DFT results

We ran DFT-PBEsol on the barium ruthenium rhodium germanide Ba₂RuRhGe₂ (No. 115) (+0.5% uniaxial deformation along [100]) and found that its density of states within about 0.2 eV of the Fermi level is 0.591 states/eV per atom, its energy relative to the unstrained cell is 0.184 meV/atom and its uniaxial stress, positive in tension is 0.482 GPa. When CdSc₂SeTe₃ (No. 1) is calculated with DFT-PBEsol, the lowest optical phonon at the zone centre (negative if imaginary) is 35.60 cm⁻¹, the mean electronic relative permittivity is 7.770 and the long-wavelength refractive index (mean over directions) is 2.787. When TaMoAuPt intermetallic (No. 47) is calculated with DFT-HSE06, the energy of formation is -0.2 eV/atom. We ran OFR2 on lanthanum sesquiselenide (No. 164) and found that its calculated smallest direct gap is 1.940 eV. In experiments on La2Se3 (I-43d), the band gap is 2.3 eV. When Al₆As₃GaP₄ (No. 160) is calculated with DFT-PBEsol, the hole mass (harmonic mean over directions) is 0.285 m_e. When ZrS2 (R-3m) is calculated with PBE0, the calculated smallest direct gap is 3.109 eV. When Hf₂OS (No. 194) is calculated with SOGGA, the volume is 14 Å³/atom. We ran DFT-r2SCAN on BiGeK (No. 160) (fixed KGeSb cell) and found that its mean distance to the nearest neighbour is 2.972 Å and its mean distance from the Bi site to its 3 nearest neighbours is 2.772 Å. When Ag2ZnSnS4 (I-42m) (+1.5% biaxial strain in the (001) plane, other dimensions held) is calculated with CAM-B3LYP, the lowest optical phonon at the zone centre (negative if imaginary) is 54.89 cm⁻¹. We ran MS-PBEl on Ca₈GeP₂Sn (No. 139) (P = 2 GPa) and found that its volume is 29 Å³/atom. When CoRuAu₂ intermetallic (No. 119) is calculated with SevenNet-0 (machine-learned potential) (remark: doubtful: it relaxed to a cell whose proportions differ from the given one's by over 8%; without LO-TO splitting), the top optical phonon is 158 cm-1. We ran DFT-HSE06 on ClH₂LuO₂ (No. 11) and found that its calculated band gap is 6.4 eV. When PtPd₂ intermetallic (No. 164) (+3% biaxial strain parallel to (0001), zero out-of-plane strain) is calculated with HSE12s, the density of states within about 0.2 eV of the Fermi level is 1.259 states/eV per atom, the mean Fermi velocity is 3.748 10⁵ m/s, the energy relative to the unstrained cell is 33.94 meV/atom and the mean in-plane stress, positive in tension is 11.19 GPa. When NaInS2 (P-3m1) is calculated with LMBJ, the hole mass (harmonic mean over directions) is 0.903 m_e. We ran SOGGA11-X on indium orthovanadate-III (applied [010]–[001] shear of +2.25%) and found that its calculated smallest direct gap is 7.028 eV. We ran DFT-r2SCAN on GePb₅Sn₂ (No. 6) (+3% isotropic strain within the (001) plane) and found that its lowest optical phonon at the zone centre (negative if imaginary) is 16.81 cm⁻¹. When B₂FeInO₆ (No. 148) (-2% uniaxial deformation along [11-20]) is calculated with r2SCAN+rVV10 (remark: not the ground state), the net moment is 0.5 μB/atom. We ran revTPSS on the magnesium zinc oxide Mg₃ZnO₄ (No. 65) (remark: doubtful: it includes the strain energy of another functional's geometry) and found that its energy of formation is -2.4 eV/atom. When tellurium disulfide (No. 166) is calculated with HSE06+D3, the volume is 25 Å³/atom. When MgSn₅ intermetallic (No. 189) is calculated with PET-MAD-S 1.6 (machine-learned potential), the lowest optical phonon at the zone centre (negative if imaginary) is -30.29 cm⁻¹. We ran r2SCAN+rVV10 on Br₂PtS (No. 11) and found that its mean distance from the S site to its 4 nearest neighbours is 2.471 Å. When Cs₃PS₃ (No. 160) is calculated with DFT-HSE06, the calculated band gap is 3.3 eV. When HfZrRh₆ intermetallic (No. 123) is calculated with DFT-PBEsol, the density of states within about 0.2 eV of the Fermi level is 0.861 states/eV per atom, the shear modulus (Hill average) is 126.2 GPa, the Young's modulus (Hill average) is 322.6 GPa, the elastic constant C11 is 437.4 GPa, the elastic constant C12 is 105.7 GPa and the elastic constant C13 is 186.8 GPa. We ran SevenNet-0+D3(BJ) (machine-learned potential) on AlGeKO₄ (No. 82) and found that its elastic constant C44 is 12.03 GPa, its Poisson's ratio (Hill average) is 0.336, its longitudinal speed of sound in a polycrystal is 5.060 km/s, its transverse speed of sound in a polycrystal is 2.516 km/s and its elastic Debye temperature is 332.6 K.